DFT results

Task: estimate the HSE06 on r2SCAN geometries result for a Ga atom (bonded to 4 O; 3.57 Å from the defect) at interstitial H (charge -1; as a hydroxyl; nearest metals In at 2.6 Å, Zn at 2.6 Å, Ga at 2.7 Å, Ga at 2.8 Å and In at 3.0 Å) in InGaZnO$_4$ in the amorphous state (remark: such values missed their lab check; a learned potential made the glass; metals trap two of the electrons, and in HSE06 such forms are almost never as stable as charge +1; includes a lasting rearrangement of the glass).
Answer: C_Q(⁷¹Ga) -14.0 MHz

Q: What does LAK on r2SCAN geometries give for a Ga atom (bonded to 6 O; to 5 O without the defect; 3.74 Å from the defect) at interstitial H (charge -1; as H on metal; nearest metals Ga at 1.5 Å, Ga at 3.0 Å, Ga at 3.1 Å, Ga at 3.1 Å and Ga at 3.2 Å) in Ga$_2$O$_3$ in the amorphous state (remark: such values missed their lab check; a learned potential made the glass; usually not the lowest form at this charge; the sign means little, as η is near 1)?
A: The C_Q(⁷¹Ga) is -15.4 MHz.